crystal & space group & system & theory & remark & result & lab value \\
\hline
Hf$_2$STe$_3$ & C2/m, monoclinic & - & r2SCAN+D3(BJ) & - & atomic volume 30.2 Å3/atom & - \\
ZnPb$_2$O$_2$Cl$_2$ & C2/m, monoclinic & +3% (001) biaxial strain & r2SCAN+rVV10 & - & atomic volume 20.3 Å3/atom & - \\
Al5As4Sb & I-4 & - & HSE & - & atomic volume 24.0 Å3/atom & - \\
CClN & I4mm & at 1.5 GPa & DFT-LDA & - & effective mass of electrons 1.22 m0 & - \\
Ag4AlGaB2S8 & C2 & - & HSE & - & theoretical minimum vertical band gap 3.149 eV & - \\
Cu$_6$Si$_2$O$_7$ & C2/m, monoclinic & - & r2SCAN+rVV10 & doubtful: it includes the strain energy of another functional's geometry & ΔH$_f$ -1.36 eV/atom & - \\
Sc$_2$CuInO$_5$ (scandium copper indium oxide) & P3m1, trigonal & - & r2SCAN+rVV10 & - & atomic volume 12.1 Å3/atom & - \\
ZrSi (zirconium monosilicide) & Cmmm, orthorhombic & - & r2SCAN+rVV10 & doubtful: it includes the strain energy of another functional's geometry & ΔH$_f$ -0.59 eV/atom & ZrSi (phase not stated): formation enthalpy -147.8 kJ/mol, or -0.7659 eV/atom \\
AuNaCaGeS$_4$ & C2, monoclinic & -4.5% (010) biaxial strain & r²SCAN & - & theoretical band gap 1.78 eV & - \\
La$_4$Al$_2$O (lanthanum aluminum oxide) & I4/mmm, tetragonal & - & r²SCAN & - & bulk modulus 54 GPa & - \\
YbCo2Ga2 & I4/mmm & -2% biaxial strain in the (001) plane & DFT-LDA & - & electronic density of states near the Fermi level (within about 0.2 eV) 0.669 states/eV per atom; energy difference ΔE with respect to the unstrained lattice 1.452 meV per atom; average in-plane stress (tensile positive) -0.837 GPa & - \\
Nb$_2$V$_2$Si$_3$ (niobium vanadium silicide) & C2/m, monoclinic & - & HSE & - & theoretical band gap 0.00 eV & - \\
V$_2$MnAl intermetallic & P4$_2$/mmc, tetragonal & - & GGA-PBEsol & - & atomic volume 12.5 Å3/atom & - \\
GaAl5P6 & P31m & +1% uniaxial strain along [11-20], other dimensions held & HSE06@PBE & - & theoretical band gap 2.44 eV & - \\
Mg$_2$TaN$_3$ (magnesium tantalum nitride) & C2/m, monoclinic & - & HSE & - & theoretical band gap 2.15 eV & - \\
SnGe$_3$O$_6$ & R3, rhombohedral & - & optPBE-vdW & - & effective mass of electrons 1.33 m0 & - \\